A C atom (in C4H12NO3Si; bonded to N and 3 C) of the adsorbed product of the step O-SiH2(NHtBu)* + O3 → O-SiH(NHtBu)(OOOH)* (earlier: SiH2(NHtBu)2 binds at O-H and loses NHtBu as tBuNH2) on α-cristobalite SiO<sub>2</sub>(101) slab with single (Q3) silanols at a coverage of 4.9 nm⁻² (at a coverage of 0.61/nm²) was studied in r2SCAN ΔSCF on r2SCAN+rVV10 geometries (remark: not checked against measurements; the product may have lower forms), where its core-level C 1s binding-energy shift (relative to C bonded to N and 3 C in gaseous SiH2(NHtBu)2) equals 0.22 eV, its initial-state part of the C 1s shift (relative to C bonded to N and 3 C in gaseous SiH2(NHtBu)2) equals 0.77 eV and its final-state (screening) part of the C 1s shift (relative to C bonded to N and 3 C in gaseous SiH2(NHtBu)2) equals -0.55 eV.